Compound  Space group  System  lab value  Theory  Remark  Result
johnbaumite (Ca5(AsO4)3(OH))  P63, no. 173  -  -  DFT-HSE06  -  calculated minimum vertical gap between the valence and conduction bands 6.18 eV
AgZnGaTe3(110) surface  C2221, no. 20  -  -  the study of adsorption in HSE06+D4 (starting from r2SCAN's structures)  -  ΔE_ads of S (HSE06-D4) 0.46 eV
Mg2HgCd2Se5(001) surface  I-4m2, no. 119  -  -  r2SCAN+rVV10  -  surface energy per unit area 0.25 J m⁻²
stetindite (cerium(IV) orthosilicate)  -  -  -  DFT-r2SCAN  -  net magnetic moment μ 0.00 μB/atom
BiScO3  R3c  -  -  DFT-r2SCAN  without LO-TO splitting  highest phonon wavenumber at q = 0 (without LO–TO splitting) 668 1/cm
Sc3InS6  C2/c, no. 15  neutral vacancy on the sulfur sublattice  -  DFT-r2SCAN  -  total magnetic moment change ΔM upon vacancy formation 0.00 μB
Nb8Os  I4/mmm, no. 139  -  -  DFT-r2SCAN  63% if the elements aren't told apart  relative area of the most exposed facet family in the Wulff construction 40 %
InAlN2  Pna21, no. 33  -  Al0.5In0.5N (alloy, wurtzite, P63mc): optical gap 2.56 eV (film, sputtered on sapphire, degenerate n-type 10^20-10^21 cm-3, Burstein-Moss shifted)  DFT-HSE06  -  calculated minimum vertical gap between the valence and conduction bands 2.82 eV; calculated band gap in the presence of spin-orbit coupling 2.81 eV; density ρ 5.58 g cm⁻³; formation energy ΔE_cp relative to the most competing phases 53 meV/atom